Calculations on a bilayer of GaSe-type Ga2SSe (S-Ga-Ga-Se from the bottom) with its upper layer shifted 7/12 of the cell's long diagonal from AbbA AccA stacking (sites lettered from the bottom, anions in capitals, AbbA BaaB is at 1/3) with r2SCAN+rVV10 (remark: not checked against measurements) yield an E − E(AbbA BaaB) of 9.83 meV per unit cell, a spacing of the atomic planes bounding the van der Waals gap of 3.318 Å and a Δφ (electrostatic potential in vacuum, above minus below) of 429.7 mV.

Calculations on a bilayer of GaSe-type In2SeTe (Se-In-In-Te from the bottom) on GaSe-type In2SeTe (Te-In-In-Se from the bottom) midway between AbbA BaaB and AbbA CbbC stacking (bottom-up stacking notation, uppercase anions) with optB86b-vdW (remark: not checked against measurements; sensitive to the choice of valence shells) yield an E − E(AbbA BaaB) of 17.84 meV per unit cell and a spacing of the atomic planes bounding the van der Waals gap of 3.092 Å.

Calculations on an antiparallel bilayer of GaSe-type InTe midway between AbbA BaaB and AbbA CbbC stacking (bottom-up stacking notation, uppercase anions) with rev-vdW-DF2 (remark: not checked against measurements; sensitive to the choice of valence shells) yield an E − E(AbbA BaaB) of 19.61 meV per unit cell and a spacing of the atomic planes bounding the van der Waals gap of 3.401 Å.

Calculations on a bilayer of GaSe-type GaInTe2 (Te-Ga-In-Te from the bottom) on GaSe-type GaInTe2 (Te-In-Ga-Te from the bottom) in AbbA CbbC stacking (sites lettered from the bottom, anions in capitals) with optB86b-vdW (remark: not checked against measurements; sensitive to the choice of valence shells) yield an E − E(AbbA BaaB) of -13.51 meV per unit cell and a spacing of the atomic planes bounding the van der Waals gap of 3.228 Å.